crystal & case & method & remark & co-adsorption energy of both molecules before reaction (negative if bound) [eV] & reaction energy (from the separated reactants to the separated products) [eV] & reaction energy (from the separated reactants to the separated products, at the best site found) [eV] & reaction energy (from the separated reactants to the adsorbed products, before desorption) [eV] \\
\hline
α-cristobalite SiO$_{2}$(101) slab terminated by 4.9 single Si–OH groups per nm² of surface & etch step (*O)3SiBr + HF(g) + H2O(g) → (*O)2SiBrF + *OH + H2O(g) (HF breaking the Si-O back bond, with H2O as the proton's relay), cell area 1.63 nm² & RPBE//r2SCAN+rVV10 & not checked against measurements & -0.76 & 1.27 & 0.00 & 0.93 \\